According to r2SCAN+rVV10 shifted to the HSE06 gap, CsGdHgTe3 [Cmcm] has a refractive index n (λ → ∞) of 2.69, a high-frequency relative permittivity of 7.22, an index of refraction n for 589 nm light of 3.14, a birefringence in the long-wavelength limit of 0.255, a birefringence value (Δn) at λ = 589 nm of 0.427 and a direct absorption onset at α = 1 μm⁻¹ of 1.91 eV. According to r2SCAN shifted to the HSE06 gap, SrCu(CO3)2 [P-1] has a refractive index n (λ → ∞) of 1.69, a high-frequency relative permittivity of 2.86, an index of refraction n for 589 nm light of 1.72, a birefringence in the long-wavelength limit of 0.242, a birefringence value (Δn) at λ = 589 nm of 0.266 and an Abbe number V_d of 36. At the r2SCAN shifted to the HSE06 gap level, MgHgS2 [Pna2_1, orthorhombic] shows a refractive index n (λ → ∞) of 2.31, a high-frequency relative permittivity of 5.33, an index of refraction n for 589 nm light of 2.50, a birefringence in the long-wavelength limit of 0.021, a birefringence value (Δn) at λ = 589 nm of 0.023 and a direct absorption onset at α = 1 μm⁻¹ of 2.39 eV. According to r2SCAN+rVV10 shifted to the HSE06 gap, NaAuUTe3 [Cmcm, orthorhombic] has a refractive index n (λ → ∞) of 3.07, a high-frequency relative permittivity of 9.45, an index of refraction n for 589 nm light of 3.43, a birefringence in the long-wavelength limit of 0.251, a birefringence value (Δn) at λ = 589 nm of 0.631 and a direct absorption onset at α = 1 μm⁻¹ of 1.53 eV.